According to r²SCAN+rVV10, ordered Hf0.5Zr0.5Cl4 (space group P2) has a heat of formation of -2.17 eV/atom.